Calculated properties

- tetragonal Ta$_5$Sb$_4$ in I4/m: r²SCAN net magnetization 0.00 μB per atom
- rhombohedral GaRh$_3$Y$_2$ in R$\bar{3}$m: r²SCAN net magnetization 0.00 μB per atom